Formula & System & Functional & Remark & Result \\
\hline
Ge–H cleavage of Ge(GeH$_3$)$_2$(OH)-H by OH⁻ (germanium cluster model, aqueous) & explicit solvation by 3 further H2O, 1 mol dm⁻³ etchant, by an associative mechanism & ωB97M-V/SMD//B3LYP-D4 & this method missed its lab check; rough, as its top isn't a saddle; ωB97M-V's barriers for Ge and SiGe are far above those from measured etch rates & ΔG‡ at 25 °C (maximum rise in G from the reactants or any prior minimum) 98.5 kJ/mol; decadic logarithm of the Eyring–Polanyi rate per bond in s⁻¹ at 25 °C with etchant at 1 mol dm⁻³ -4.5; decimal logarithm of the second-order Eyring rate coefficient per bond in dm³ mol⁻¹ s⁻¹ at 25 °C and infinite dilution -4.5 \\
aqueous acid attack by H$_3$O⁺ on cluster-modeled GaP (Ga(OH)$_2$(H$_2$O)-PH$_2$) with hydrolytic Ga-P bond rupture & hydrolytic pathway, 1 M etchant, 2 added explicit waters & PBE0-D3(BJ)/SMD//B3LYP-D4 & this method missed its lab check; the metal has fewer neighbors than in many solids, so may react far more easily than its film; the metal may hold too few waters; ωB97M-V's barriers on metals are below measured ones & ΔG‡ at 25 °C (maximum rise in G from the reactants or any prior minimum) 58.7 kJ/mol; decadic logarithm of the Eyring–Polanyi rate per bond in s⁻¹ at 25 °C with etchant at 1 mol dm⁻³ 2.5 \\
Si-N bond scission by aqueous NH$_3$ in SiF$_3$-NHSiH$_3$ (a model cluster for Si3N4) & explicit solvation by 3 further H2O, 1 mol dm⁻³ etchant, by an associative mechanism & ωB97M-V/C-PCM//B3LYP-D4 & this method missed its lab check; ωB97M-V's Si-N barriers are far below those from measured etch rates & ΔG‡ at 25 °C (maximum rise in G from the reactants or any prior minimum) 49.7 kJ/mol; decadic logarithm of the Eyring–Polanyi rate per bond in s⁻¹ at 25 °C with etchant at 1 mol dm⁻³ 4.1 \\
aqueous cleavage of the Si-N bond of Si(NHSiH3)3-NH2 (a cluster model of silicon nitride) by H2O2 (keeping its O-O bond) & explicit solvation by 3 further H2O, 1 mol dm⁻³ etchant, by an associative mechanism & ωB97M-V/SMD//B3LYP-D4 & this method missed its lab check; ωB97M-V's Si-N barriers are far below those from measured etch rates & ΔG‡ at 25 °C (maximum rise in G from the reactants or any prior minimum) 54.1 kJ/mol; decadic logarithm of the Eyring–Polanyi rate per bond in s⁻¹ at 25 °C with etchant at 1 mol dm⁻³ 3.3; decimal logarithm of the second-order Eyring rate coefficient per bond in dm³ mol⁻¹ s⁻¹ at 25 °C and infinite dilution 3.3 \\
the aqueous cleavage of the Si-O bond of Si(OH)3-OH by H2O2 (keeping its O-O bond) & 3 further explicit waters, etchant at 1 mol/L, associative path & LC-ωPBE-D3(BJ)/SMD//B3LYP-D4 & this method missed its lab check & ΔG‡ at 25 °C (maximum rise in G from the reactants or any prior minimum) 78.3 kJ/mol; decadic logarithm of the Eyring–Polanyi rate per bond in s⁻¹ at 25 °C with etchant at 1 mol dm⁻³ -0.9 \\
aqueous cleavage of the Si-C bond of Si(OH)2-CH2 in the ring Si(OH)2CH2(SiH2CH2)2 (a cluster model of SiC or SiCO) by F⁻ & explicit solvation by 3 further H2O, 1 mol dm⁻³ etchant, by an associative mechanism & PBE0-D3(BJ)/SMD//B3LYP-D4 & this method missed its lab check & ΔG‡ at 25 °C (maximum rise in G from the reactants or any prior minimum) 147.4 kJ/mol; decadic logarithm of the Eyring–Polanyi rate per bond in s⁻¹ at 25 °C with etchant at 1 mol dm⁻³ -13.0 \\
aqueous cleavage of the Si-O bond of Si(CH3)2-O in the ring Si(CH3)2O(SiH2O)2 (a cluster model of a low-k organosilicate) by acid hydrolysis with H3O⁺ & microsolvated by 3 additional H2O, c(etchant) = 1 mol/L, direct path without an adduct & LC-ωPBE-D3(BJ)/SMD//B3LYP-D4 & this method missed its lab check; probably too high, as the hydronium must stay beside the bond & ΔG‡ at 25 °C (maximum rise in G from the reactants or any prior minimum) 103.5 kJ/mol; decadic logarithm of the Eyring–Polanyi rate per bond in s⁻¹ at 25 °C with etchant at 1 mol dm⁻³ -5.3 \\
aqueous scission of the gallium–nitrogen bond in Ga(OH)$_2$(H$_2$O)-NHGa(OH)$_2$(H$_2$O) (a molecular model for GaN) by HF in the presence of H$_3$O⁺ & 3 additional explicit water molecules, 1 M preassociated etchant, incoming ligand binds to the metal first & ωB97M-V/SMD//B3LYP-D4 & this method missed its lab check; the metal has fewer neighbors than in many solids, so may react far more easily than its film; the metal may hold too few waters; ωB97M-V's barriers on metals are below measured ones; forms with a further bridge, which can be much lower, were left out & ΔG‡ at 25 °C (maximum rise in G from the reactants or any prior minimum) 77.4 kJ/mol; log10 k (Eyring, per bond, k in s⁻¹, 25 °C, 1 M preassociated etchant) -0.8 \\
aqueous oxidation of the Si-Si bond of SiH-Si at a corner of a ten-atom cage cut from silicon and capped with H, as on a (111) face (a cluster model of silicon) by HO2⁻ & reactants plus 3 explicit H2O, etchant conc. 1 M, multistep oxidative route & PBE0-D3(BJ)/SMD//B3LYP-D4 & this method missed its lab check & ΔG‡ at 25 °C (maximum rise in G from the reactants or any prior minimum) 40.5 kJ/mol; decadic logarithm of the Eyring–Polanyi rate per bond in s⁻¹ at 25 °C with etchant at 1 mol dm⁻³ 5.7 \\
aqueous cleavage of the Si-O bond of Si(OPO(OH)2)(OSiH3)2-OSiH3 (a cluster model of SiO2) by HF & explicit solvation by 3 further H2O, 1 mol dm⁻³ etchant, by an associative mechanism & LC-ωPBE-D3(BJ)/SMD//B3LYP-D4 & this method missed its lab check & ΔG‡ at 25 °C (maximum rise in G from the reactants or any prior minimum) 39.4 kJ/mol; decadic logarithm of the Eyring–Polanyi rate per bond in s⁻¹ at 25 °C with etchant at 1 mol dm⁻³ 5.9 \\
the aqueous cleavage of the Si-N bond of Si(NH2)F2-NH2 (a cluster model of silicon nitride) by water & 3 further explicit waters, in pure water, associative path & LC-ωPBE-D3(BJ)/SMD//B3LYP-D4 & this method missed its lab check; ωB97M-V's Si-N barriers are far below those from measured etch rates & ΔG‡ at 25 °C (maximum rise in G from the reactants or any prior minimum) 38.8 kJ/mol; per-bond log10 TST rate (rate in s⁻¹) in water alone at T = 25 °C 6.0 \\
aqueous cleavage of the Si-O bond of Si(CH3)-O at a corner of the cage Si4O6, whose other corners bear H (a cluster model of a low-k organosilicate) by water & pure water, 3 explicit water molecules added, associative alternative to the lowest pathway identified & ωB97M-V/C-PCM//B3LYP-D4 & this method missed its lab check & ΔG‡ at 25 °C (maximum rise in G from the reactants or any prior minimum) 107.9 kJ/mol \\
the aqueous cleavage of the Si-N bond of Si(NH2)3-NH2 (a cluster model of silicon nitride) by NH2OH (by its O) & 3 further explicit waters, etchant at 1 mol/L, an alternative to the lowest path found, associative path & LC-ωPBE-D3(BJ)/SMD//B3LYP-D4 & this method missed its lab check; ωB97M-V's Si-N barriers are far below those from measured etch rates & ΔG‡ at 25 °C (maximum rise in G from the reactants or any prior minimum) 65.1 kJ/mol \\
aqueous cleavage of the Si-Cl bond of Si(OSiH3)2(OH)-Cl (a cluster model of SiO2 with leftover Cl) by F⁻ & 3 additional explicit water molecules, 1 M etchant, direct pathway without an adduct, not the lowest path found & DLPNO-CCSD(T)/CBS//B3LYP-D4 plus ωB97M-V/SMD solvation & this method missed its lab check & ΔG‡ at 25 °C (maximum rise in G from the reactants or any prior minimum) 45.9 kJ/mol \\
the aqueous cleavage of the Zr-O bond of Zr(OH)3-OZr(OH)3 (a cluster model of ZrO2) by H3PO4 & 3 further explicit waters, etchant at 1 mol/L, an alternative to the lowest path found, a path on which the metal first binds the new group & ωB97M-V/C-PCM//B3LYP-D4 & this method missed its lab check; rough, as a constrained structure stands in for a saddle; the metal has fewer neighbors than in many solids, so may react far more easily than its film; the metal may hold too few waters; ωB97M-V's barriers on metals are below measured ones; forms with a further bridge, which can be much lower, were left out & ΔG‡ at 25 °C (maximum rise in G from the reactants or any prior minimum) 109.6 kJ/mol \\
aqueous reaction SiH(OH)$_2$-NHSiH$_3$ + OH⁻ (Si–N scission, SiN_x cluster model) & microsolvated by 3 extra waters, 1 mol/L etchant, associative route, not the most favorable path found & r2SCAN-D4/SMD//B3LYP-D4 & this method missed its lab check; ωB97M-V's Si-N barriers are far below those from measured etch rates & ΔG‡ at 25 °C (maximum rise in G from the reactants or any prior minimum) 47.6 kJ/mol \\
neutral hydrolysis of the Si-O bond in the silicon oxynitride cluster model Si(OSiH$_3$)$_2$(NH$_2$)-OSiH$_3$ in water & pure water, 3 explicit water molecules added, associative alternative to the lowest pathway identified & PBE0-D3(BJ)/SMD//B3LYP-D4 & this method missed its lab check & ΔG‡ at 25 °C (maximum rise in G from the reactants or any prior minimum) 77.9 kJ/mol \\
oxidation reaction between aqueous ethaneperoxoic acid and the germanium-silicon bond of Ge(OSiH$_3$)(SiH$_3$)$_2$-SiH$_3$ (cluster representation of SiGe with its native oxide on top) & reactants plus 3 explicit H2O, etchant conc. 1 M, multistep oxidative route & ωB97M-V/SMD//B3LYP-D4 & this method missed its lab check; ωB97M-V's barriers for Ge and SiGe are far above those from measured etch rates & ΔG‡ at 25 °C (maximum rise in G from the reactants or any prior minimum) 84.4 kJ/mol; decadic logarithm of the Eyring–Polanyi rate per bond in s⁻¹ at 25 °C with etchant at 1 mol dm⁻³ -2.0; decimal logarithm of the second-order Eyring rate coefficient per bond in dm³ mol⁻¹ s⁻¹ at 25 °C and infinite dilution -2.0 \\
acetic acid-induced Mo–O scission in MoO$_2$(OH)-OMoO$_2$OH (a cluster mimicking MoO$_3$) in aqueous medium & 3 additional explicit water molecules, 1 M etchant, pathway in which the metal first binds the incoming group & PBE0-D3(BJ)/SMD//B3LYP-D4 & this method missed its lab check; rough, as its top isn't a saddle; B3LYP-D4 and ωB97M-V disagree, so the saddle may be misplaced; the metal has fewer neighbors than in many solids, so may react far more easily than its film; the metal may hold too few waters; ωB97M-V's barriers on metals are below measured ones; forms with a further bridge, which can be much lower, were left out & ΔG‡ at 25 °C (maximum rise in G from the reactants or any prior minimum) 37.2 kJ/mol; decadic logarithm of the Eyring–Polanyi rate per bond in s⁻¹ at 25 °C with etchant at 1 mol dm⁻³ 6.3 \\
rupture of the Si–N linkage of Si(NH$_2$)F$_2$–NH$_2$ (a molecular model of silicon nitride) by HF and H$_3$O⁺ acting together in water & reactants plus 3 explicit H2O, preformed etchant complex conc. 1 M, associative mechanism, alt. to lowest path found & r2SCAN-D4/SMD//B3LYP-D4 & this method missed its lab check; rough, as a constrained structure stands in for a saddle; ωB97M-V's Si-N barriers are far below those from measured etch rates & ΔG‡ at 25 °C (maximum rise in G from the reactants or any prior minimum) 72.6 kJ/mol \\
wet-etch step in which HF in water breaks the In-P bond of the InP cluster model In(OH)$_2$(H$_2$O)-PH$_2$ & extra explicit H2O: 3, etchant: 1 mol/L, path: alternative to lowest found, mechanism: metal binds incoming group first & LC-ωPBE-D3(BJ)/SMD//B3LYP-D4 & this method missed its lab check; the metal has fewer neighbors than in many solids, so may react far more easily than its film; the metal may hold too few waters; ωB97M-V's barriers on metals are below measured ones & ΔG‡ at 25 °C (maximum rise in G from the reactants or any prior minimum) 77.3 kJ/mol \\
aqueous cleavage of the Si-O bond of Si(OH)3-OCH3 (a cluster model of deposited SiO2) by HF & microsolvated by 3 extra waters, 1 mol/L etchant, associative route, not the most favorable path found & LC-ωPBE-D3(BJ)/SMD//B3LYP-D4 & this method missed its lab check & ΔG‡ at 25 °C (maximum rise in G from the reactants or any prior minimum) 81.1 kJ/mol \\
aqueous Si–N cleavage of the SiF$_3$-NHSiH$_3$ cluster model of SiN_x with water as the reactant and HF as the promoter & microsolvated by 3 extra waters, 1 mol/L etchant, associative route, not the most favorable path found & ωB97M-V/C-PCM//B3LYP-D4 & this method missed its lab check; rough, as a constrained structure stands in for a saddle; ωB97M-V's Si-N barriers are far below those from measured etch rates & ΔG‡ at 25 °C (maximum rise in G from the reactants or any prior minimum) 70.9 kJ/mol \\
Si-Ge cleavage by aqueous HO$_2$⁻ (O-O bond preserved) in a SiH$_2$(GeH$_3$)-GeH$_3$ cluster representing SiGe & explicit solvation by 3 further H2O, 1 mol dm⁻³ etchant, by an associative mechanism & ωB97M-V/C-PCM//B3LYP-D4 & this method missed its lab check; ωB97M-V's barriers for Ge and SiGe are far above those from measured etch rates & ΔG‡ at 25 °C (maximum rise in G from the reactants or any prior minimum) 29.9 kJ/mol; decadic logarithm of the Eyring–Polanyi rate per bond in s⁻¹ at 25 °C with etchant at 1 mol dm⁻³ 7.6 \\
aqueous Si–O bond cleavage by H2O, assisted by H$_3$PO$_4$, in the low-k organosilicate model cluster Si(CH$_3$)$_2$(OH)-OSiH$_3$ & explicit solvation by 3 further H2O, 1 mol dm⁻³ etchant, by an associative mechanism & ωB97M-V/C-PCM//B3LYP-D4 & this method missed its lab check & ΔG‡ at 25 °C (maximum rise in G from the reactants or any prior minimum) 107.0 kJ/mol; decadic logarithm of the Eyring–Polanyi rate per bond in s⁻¹ at 25 °C with etchant at 1 mol dm⁻³ -5.9 \\
wet-etch step in which H$_3$PO$_4$ in water breaks the Si-O bond of the SiO$_2$ cluster model Si(OH)$_3$-OSiF$_3$ & explicit solvation by 3 further H2O, 1 mol dm⁻³ etchant, by an associative mechanism & ωB97M-V/SMD//B3LYP-D4 & this method missed its lab check & ΔG‡ at 25 °C (maximum rise in G from the reactants or any prior minimum) 71.1 kJ/mol; decadic logarithm of the Eyring–Polanyi rate per bond in s⁻¹ at 25 °C with etchant at 1 mol dm⁻³ 0.3; decimal logarithm of the second-order Eyring rate coefficient per bond in dm³ mol⁻¹ s⁻¹ at 25 °C and infinite dilution 0.3 \\
hydrolysis of the Si-Si bond in SiH(SiH$_3$)(OH)-SiH$_3$ (a cluster model of silicon) in aqueous solution & alternative direct route with no adduct rather than the lowest route found, in neat water with 3 additional explicit waters & DLPNO-CCSD(T)/CBS//B3LYP-D4 plus ωB97M-V/SMD solvation & this method missed its lab check & ΔG‡ at 25 °C (maximum rise in G from the reactants or any prior minimum) 118.4 kJ/mol \\
wet-etch step in which HF in water breaks the In-O bond of the In$_2$O$_3$ cluster model In(OH)$_2$(H$_2$O)-OIn(OH)$_2$(H$_2$O) & 3 additional explicit water molecules, 1 M etchant, pathway in which the metal first binds the incoming group & LC-ωPBE-D3(BJ)/SMD//B3LYP-D4 & this method missed its lab check; the metal has fewer neighbors than in many solids, so may react far more easily than its film; the metal may hold too few waters; ωB97M-V's barriers on metals are below measured ones; forms with a further bridge, which can be much lower, were left out & ΔG‡ at 25 °C (maximum rise in G from the reactants or any prior minimum) 53.7 kJ/mol; decadic logarithm of the Eyring–Polanyi rate per bond in s⁻¹ at 25 °C with etchant at 1 mol dm⁻³ 3.4 \\
scission of the Si–N bond in a corner Si(NH$_2$)-NH moiety of the Si$_4$(NH)$_6$ cage, a molecular model of silicon nitride with H substituents at the remaining corners, by H$_3$PO$_4$ in an aqueous medium & microsolvated by 3 extra waters, 1 mol/L etchant, associative route, not the most favorable path found & PBE0-D3(BJ)/SMD//B3LYP-D4 & this method missed its lab check; ωB97M-V's Si-N barriers are far below those from measured etch rates & ΔG‡ at 25 °C (maximum rise in G from the reactants or any prior minimum) 26.5 kJ/mol \\
In–N bond cleavage in In(OH)F(H$_2$O)-NHIn(OH)$_2$(H$_2$O) (a cluster model of InN) by OH⁻ in aqueous solution & hydrolytic pathway, 1 M etchant, 3 added explicit waters & r2SCAN-D4/SMD//B3LYP-D4 & this method missed its lab check; the metal has fewer neighbors than in many solids, so may react far more easily than its film; the metal may hold too few waters; ωB97M-V's barriers on metals are below measured ones; forms with a further bridge, which can be much lower, were left out & ΔG‡ at 25 °C (maximum rise in G from the reactants or any prior minimum) 54.1 kJ/mol; decadic logarithm of the Eyring–Polanyi rate per bond in s⁻¹ at 25 °C with etchant at 1 mol dm⁻³ 3.3 \\
Si-O bond cleavage in Si(OH)$_2$F-OH by HF in aqueous solution & microsolvated by 3 extra waters, 1 mol/L etchant, associative route, not the most favorable path found & ωB97M-V/SMD//B3LYP-D4 & this method missed its lab check & ΔG‡ at 25 °C (maximum rise in G from the reactants or any prior minimum) 44.4 kJ/mol \\
aqueous-phase Si–Br bond breaking by F⁻ attack on a Si(SiH$_3$)$_3$–Br cluster representing silicon after halogen etching & explicit solvation by 3 further H2O, 1 mol dm⁻³ etchant, by an associative mechanism & ωB97M-V/C-PCM//B3LYP-D4 & this method missed its lab check; rough, as its top isn't a saddle & ΔG‡ at 25 °C (maximum rise in G from the reactants or any prior minimum) 44.3 kJ/mol; decadic logarithm of the Eyring–Polanyi rate per bond in s⁻¹ at 25 °C with etchant at 1 mol dm⁻³ 5.0 \\